Calculations on one He atom in amorphous phase of ZrSiO4 with transition-state theory on PBE0-D3(BJ) on r2SCAN+rVV10 geometries (remark: the same calculation in r2SCAN+rVV10 missed its lab check on average over such films; a learned potential made the glass; uncertain by an order of magnitude or more; a real film may be far more permeable) yield a log10 of the permeability in mol/(m s Pa) (dilute gas, 25 °C, median over 5 cells) of -25.5, a log10 of the permeability in mol/(m s Pa) (dilute gas, 200 °C, median over 5 cells) of -21.0, a log10 of the permeability in mol/(m s Pa) (dilute gas, 400 °C, median over 5 cells) of -18.7 and a log10 of the permeability in mol/(m s Pa) (dilute gas, 900 °C, median over 5 cells) of -16.4.
Calculations on one Ni atom on free-standing monolayer 1H-MoS2 with one S vacancy in the upper face, at 6% biaxial tension with r2SCAN+rVV10 (remark: not checked against measurements; assumes that the spin changes freely) yield a barrier to pass through the sheet from where it lands (from above) of 0.70 eV and a barrier to pass through the sheet from where it lands (from below) of 0.38 eV.